{"compound": "La2Ni4ZnSi3", "space_group": "P-4m2", "method": "r²SCAN, for its lowest face", "surface energy [J/m²]": 1.30, "work function [eV]": 3.50}
{"compound": "BiHfNi", "space_group": "Pmma", "method": "r²SCAN, for its lowest face", "surface energy [J/m²]": 0.08, "work function [eV]": 4.18}
{"compound": "Pd₅Se₄", "space_group": "P2₁/c", "method": "r²SCAN, for its lowest face", "surface energy [J/m²]": 0.55, "work function [eV]": 5.36}
{"compound": "PbS2", "space_group": "I4/mcm", "method": "r²SCAN+rVV10, for its lowest face", "surface energy [J/m²]": 0.42, "ionisation energy of the face [eV]": 4.30}
{"compound": "Zr4N3", "space_group": "C2/m", "method": "r²SCAN, for its lowest face", "surface energy [J/m²]": 1.62, "work function [eV]": 2.79}
{"compound": "Hf₂InN", "space_group": "P6₃/mmc", "method": "r²SCAN, for its lowest face", "surface energy [J/m²]": 1.52, "work function [eV]": 3.71}
{"compound": "NiRh2F9", "space_group": "P321", "method": "r²SCAN, for its lowest face", "surface energy [J/m²]": 0.49, "work function [eV]": 7.82}
{"compound": "HfN₂Ta", "space_group": "Pbcm", "method": "r²SCAN, for its lowest face", "surface energy [J/m²]": 2.05, "work function [eV]": 3.67}
{"compound": "CaNdNi4P4", "space_group": "P4/mmm", "method": "r²SCAN, for its lowest face", "surface energy [J/m²]": 0.98, "work function [eV]": 3.70}
{"compound": "1144-type As₄CsFe₄Sr", "method": "r²SCAN, for its lowest face", "surface energy [J/m²]": 0.28, "work function [eV]": 0.76}
{"compound": "Hf₂N₃Y", "space_group": "P3̄m1", "method": "r²SCAN, for its lowest face", "surface energy [J/m²]": 1.54, "work function [eV]": 1.77}